Calculated properties

compound  case  functional  remark  result
SrSnO₃ with the perovskite structure  biaxially strained (110) film, ε = -2%, Pnma structure, apc ≤ bpc, single domain, clamped (constant strain), T = 0 K  LDA  not checked against measurements  Tr(ε_static)/3 14.3; out-of-plane static dielectric constant 15.4; static dielectric constant along a 14.5; static dielectric tensor component εbb 14.5; c-axis static dielectric constant 13.9
HfO₂ in the tetragonal P42/nmc phase with 6.25% cerium substitution on the cation sublattice  epitaxial constraint: polar phase (111), biaxial strain -3%, orientation of lowest energy for this phase, 1 SQS, Hf₃₀Ce₂O₆₄  PBEsol  the same calculation in r2SCAN+rVV10 missed its lab check; the tetragonal cell is distorted, and is tetragonal only on average  mean static dielectric constant at fixed strain 21.0; static ε^S33 in the film frame, fourfold axis at ~55° to the film normal 17.4; lowest eigenvalue of the clamped static dielectric tensor 16.8; middle eigenvalue of the static dielectric tensor at fixed strain 19.8; maximum principal static dielectric constant, strain-clamped 26.6
polar Pca2₁ Hf₀.₅Zr₀.₅O₂ containing Sr on 6.25% of cation sites together with compensating O-site vacancies on 3.12% of O sites  zero stress, one Hf₁₅Zr₁₅Sr₂O₆₂ special quasirandom structure (SQS)  r2SCAN+rVV10  -  mean static dielectric constant at fixed strain 23.2; static dielectric constant along the long a axis at fixed strain 20.8; εb at fixed strain (static) 23.4; static dielectric constant along the polar c axis at fixed strain 25.5
polar Pca2₁ ZrO₂ containing Sc on 6.25% of cation sites together with compensating O-site vacancies on 1.56% of O sites  (111) film, -2% biaxial strain, one Zr₃₀Sc₂O₆₃ SQS  PBEsol  not checked against measurements  mean static dielectric constant at fixed strain 24.9; κ along the surface normal of the film (static, fixed strain) 25.6; mean electronic dielectric constant 5.46; static dielectric constant along the long a axis at fixed strain 21.2; εb at fixed strain (static) 26.0; static dielectric constant along the polar c axis at fixed strain 27.6
TiO₂ in the anatase structure  (001)-oriented film under 0% biaxial strain, space group I41/amd, axes of the ideal anatase cell with a ≤ b, single domain, 0 K, constant strain  r2SCAN+rVV10 with PBEsol's Born charges and ε∞  this method missed its lab check  Tr(ε_static)/3 47.7; out-of-plane static dielectric constant 27.8; static dielectric constant along a 57.7; static dielectric tensor component εbb 57.7; c-axis static dielectric constant 27.8
tetragonal (P42/nmc) ZrO2  clamped to the polar phase's (001) plane at -2% biaxial strain, in its own lowest orientation  LDA  the same calculation in r2SCAN+rVV10 missed its lab check  mean static dielectric constant at fixed strain 35.1; strain-clamped static relative permittivity normal to the film, fourfold axis perpendicular to the film normal 45.2; lowest eigenvalue of the clamped static dielectric tensor 20.1; middle eigenvalue of the static dielectric tensor at fixed strain 39.9; maximum principal static dielectric constant, strain-clamped 45.2
Hf₀.₅Zr₀.₅O₂:Sc (6.25 cat%) in the monoclinic P21/c phase with compensating V_O on 1.56% of sites  epitaxial constraint: polar phase (111), biaxial strain 0%, orientation of lowest energy for this phase, 1 SQS, Hf₁₅Zr₁₅Sc₂O₆₃  PBEsol  not checked against measurements; the monoclinic phase is strongly distorted  mean static dielectric constant at fixed strain 25.2; out-of-plane static dielectric constant at constant strain, long axis about 55° and twofold axis about 55° off the film normal, the normal lying in its acute angle 23.1; mean electronic dielectric constant 5.08; lowest eigenvalue of the clamped static dielectric tensor 17.3; middle eigenvalue of the static dielectric tensor at fixed strain 24.0; maximum principal static dielectric constant, strain-clamped 34.2
rutile polymorph of TiO₂  (110) film strained 50% of the way to the lattice of RhO2, space group Cmm2, the ideal rutile cell's axes a ≤ b, single domain at 0 K and fixed strain  PBEsol  the same calculation in r2SCAN+rVV10 missed its lab check; functionals disagree on how polar it is; the cell is polar, so this may be a frozen ferroelectric's response; undoped rutile TiO2 comes out much too soft  Tr(ε_static)/3 223; out-of-plane static dielectric constant 295; static dielectric constant along a 222; static dielectric tensor component εbb 222; c-axis static dielectric constant 224
RP-phase Sr₂TiO₄ co-doped with 2 K at the Sr site and 2 Ta at the Ti site per 4 f.u.  lowest arrangement found, stress-free, space group P4mm, the ideal Ruddlesden-Popper cell's axes a ≤ b, single domain at 0 K and fixed strain  r2SCAN+rVV10 with PBEsol's Born charges and ε∞  this method missed its lab check; functionals disagree on whether it's polar; the cell is polar, so this may be a frozen ferroelectric's response  Tr(ε_static)/3 101; static dielectric constant along a 144; static dielectric tensor component εbb 144; c-axis static dielectric constant 13.7
Pca2₁ HfO₂ with Lu on 12.5% and Nb on 12.5% of the cation sites  zero stress, one Hf₂₄Lu₄Nb₄O₆₄ special quasirandom structure (SQS)  HSE06  -  mean static dielectric constant at fixed strain 23.4; static dielectric constant along the long a axis at fixed strain 20.2; εb at fixed strain (static) 25.4; static dielectric constant along the polar c axis at fixed strain 24.4
P42/nmc-phase Hf₀.₅Zr₀.₅O₂ with 6.25% Sn cation substitution and uncompensated vacancies on 1.56% of the O sites  zero stress, one Hf₁₅Zr₁₅Sn₂O₆₃ special quasirandom structure (SQS)  LDA  the same calculation in r2SCAN+rVV10 missed its lab check  mean static dielectric constant at fixed strain 48.1; lowest eigenvalue of the clamped static dielectric tensor 20.3; middle eigenvalue of the static dielectric tensor at fixed strain 57.9; maximum principal static dielectric constant, strain-clamped 66.2
tetragonal P42/nmc ZrO₂ with Mg substituting 3.12% of the cation sites and charge-compensating vacancies on 1.56% of the O sites  epitaxial constraint: polar phase (111), biaxial strain +3%, orientation of lowest energy for this phase, 1 SQS, Zr₃₁MgO₆₃  PBEsol  the same calculation in r2SCAN+rVV10 missed its lab check; the tetragonal cell is distorted, and is tetragonal only on average  mean static dielectric constant at fixed strain 34.7; static ε^S33 in the film frame, fourfold axis at ~55° to the film normal 26.5; lowest eigenvalue of the clamped static dielectric tensor 21.4; middle eigenvalue of the static dielectric tensor at fixed strain 30.6; maximum principal static dielectric constant, strain-clamped 52.1
Pca2_1 Hf₀.₅Zr₀.₅O₂:(Al,Si) with 6.25% Al and 3.12% Si on the cation sublattice and 1.56% charge-compensating V_O on the O sublattice  zero stress, one Zr₁₅Hf₁₄Al₂SiO₆₃ special quasirandom structure (SQS)  PBEsol  -  mean static dielectric constant at fixed strain 30.0; static dielectric constant along the long a axis at fixed strain 21.0; εb at fixed strain (static) 29.1; static dielectric constant along the polar c axis at fixed strain 40.1
monoclinic (P21/c) Hf0.5Zr0.5O2 with Si on 3.12% of the cation sites and uncompensated vacancies on 1.56% of the O sites  stress-free, one quasi-random Zr16Hf15SiO63 cell  r2SCAN  not checked against measurements  mean static dielectric constant at fixed strain 18.6; mean electronic dielectric constant 4.87; lowest eigenvalue of the clamped static dielectric tensor 15.4; middle eigenvalue of the static dielectric tensor at fixed strain 19.2; maximum principal static dielectric constant, strain-clamped 21.3
tetragonal (P42/nmc) Hf0.5Zr0.5O2 with N on 6.25% of the anion sites and compensating vacancies on 3.12% of the O sites  stress-free, one quasi-random Hf16Zr16O58N4 cell  LDA  the same calculation in r2SCAN+rVV10 missed its lab check; the cell is held, and may deform if free  mean static dielectric constant at fixed strain 37.1; lowest eigenvalue of the clamped static dielectric tensor 23.3; middle eigenvalue of the static dielectric tensor at fixed strain 39.8; maximum principal static dielectric constant, strain-clamped 48.2
rutile TiO2 with 2 Dy for Ti and 1 O vacancy in 8 formula units  lowest arrangement found, stress-free, space group Imm2, the ideal rutile cell's axes a ≤ b, single domain at 0 K and fixed strain  r2SCAN+rVV10 with PBEsol's Born charges and ε∞  this method missed its lab check; undoped rutile TiO2 comes out much too soft  Tr(ε_static)/3 35.2; static dielectric constant along a 30.3; static dielectric tensor component εbb 30.3; c-axis static dielectric constant 45.2